[r²SCAN] Ba-Au compound BaAu (space group Pnma), neutral V_Au center, Au-rich conditions: formation energy before geometry optimization = 1.61 eV
[r²SCAN] Ni4Ge3Si (space group P21/m), neutral Si vacancy, Si-rich: formation energy before geometry optimization = 2.24 eV, net moment change = 0.0 μ_B
[r²SCAN] SrY₂Si₃O₁₀ (space group P1̄), neutral V_O center, O-rich chemical potentials, position 2i, (x, y, z) = (0.24, 0.89, 0.49): formation energy before geometry optimization = 6.56 eV, net moment change = 0.0 μ_B
[r²SCAN] BaVS₃ (barium vanadium trisulfide) (space group Cc), neutral v_Ba center, Ba-rich conditions: formation energy before geometry optimization = 6.61 eV, net moment change = -2 μ_B
[r²SCAN] chalcopyrite ZnGeAs2 (space group I-42d), neutral Zn vacancy, Zn-rich: formation energy before geometry optimization = 2.72 eV, net moment change = 0.0 μ_B
[r²SCAN] α-V₃S, neutral v_V center, 8f site at (0.36, 0, 0), V-rich conditions: formation energy before geometry optimization = 1.58 eV, net moment change = 0.0 μ_B
[r²SCAN] Ta-W compound TaW₇ (space group Im3̄m), neutral V_W center, Wyckoff position 8c at (0.25, 0.25, 0.25), W-rich limit: formation energy before geometry optimization = 4.25 eV, net moment change = 0.0 μ_B
[r²SCAN] bismuth tantalum oxide (BiTa₃O₉) (space group P2₁/m), neutral V_Ta center, Wyckoff position 4f at (0.47, 0.01, 0.7), in the Ta-rich limit: formation energy before geometry optimization = 19.45 eV, net moment change = 1 μ_B
[r²SCAN] yttrium nickel platinum silicide (Y₂NiPt₃Si₄) (space group P4̄m2), neutral V_Y center, Y-rich conditions: formation energy before geometry optimization = 4.57 eV, net moment change = 0.0 μ_B
[r²SCAN] silver magnesium gallium sulfide (AgMg₂GaS₄) (space group I4̄2m), neutral V_Ag center, Ag-rich conditions: formation energy before geometry optimization = 1.82 eV
[r²SCAN] VNiP (space group Pnma), neutral V vacancy, V-rich: formation energy before geometry optimization = 1.49 eV, net moment change = 2.2 μ_B
[r2SCAN+rVV10] orthorhombic antiperovskite Sr₃SiO, neutral V_O center, O-rich conditions: formation energy before geometry optimization = 7.30 eV, net moment change = 0.0 μ_B
[r²SCAN] Nb3B3C (space group Cmcm), neutral C vacancy, C-rich: formation energy before geometry optimization = 1.53 eV, net moment change = 0.0 μ_B
[r²SCAN] bismuth rhodium selenide (BiRhSe) (space group P2₁3), neutral V_Bi center, Bi-rich conditions: formation energy before geometry optimization = 3.53 eV, net moment change = 1 μ_B
[r2SCAN+rVV10] AuPS₄ (space group P1̄), neutral V_P center, P-rich conditions (remark: ends as S on P's site beside a vacancy of S): formation energy before geometry optimization = 6.66 eV, net moment change = 1 μ_B
[r2SCAN+rVV10] TlTaOBr₂Cl₂ (space group C2), neutral V_Tl center, Tl-rich conditions: formation energy before geometry optimization = 3.03 eV
[r²SCAN] strontium nickel arsenide (SrNi₂As₂) (space group I4/mmm), neutral V_As center, As-rich conditions: formation energy before geometry optimization = 2.59 eV, net moment change = 0.0 μ_B
[r²SCAN] 10H-zinc(II) sulfide, neutral V_S center, 2b position, (x, y, z) = (1/3, 2/3, 0.18), S-rich chemical potential: formation energy before geometry optimization = 4.60 eV, net moment change = 0.0 μ_B
[r²SCAN] Pt2Si (space group P-62m), neutral Pt vacancy, site 3f at 0.38 0 0, Pt-rich (remark: Another defect let the crystal relax to a form that is 15 meV per atom lower, so the crystal is unstable at 0 K, and these numbers are for the undistorted form): formation energy before geometry optimization = 0.91 eV, net moment change = 0.0 μ_B
[r²SCAN] Y2Cu(SO4)2(TeO3)2 (space group P-1), neutral Cu vacancy, Cu-rich: formation energy before geometry optimization = 4.62 eV
[r²SCAN] Dy2O2S (space group P-3m1), neutral O vacancy, O-rich: formation energy before geometry optimization = 6.95 eV, ΔM_tot (excluding 4f moments) = 0.0 μ_B
[r²SCAN] gamma-BWO, neutral V_Bi center, under Bi-rich growth conditions, 4a site at x = 0.02, y = 0.58, z = 0.49: formation energy before geometry optimization = 8.99 eV, net moment change = 1 μ_B
[r2SCAN+U] double perovskite Sr2NiTeO6 (space group C2/m), neutral Te vacancy, Te-rich: formation energy before geometry optimization = 13.33 eV, net moment change = 0.0 μ_B
[r²SCAN] FeB-type HfB (space group Pnma), neutral Hf vacancy, Hf-rich: formation energy before geometry optimization = 5.31 eV